crystal	space group	case	theory	surface energy γ [J m⁻²]
orthorhombic ZnAg₂Br₂Cl₂(120) slab	Pmn2₁, No. 31	-	r2SCAN+rVV10	0.26
Al3BN4	Cm	(10-1) surface	r²SCAN	2.03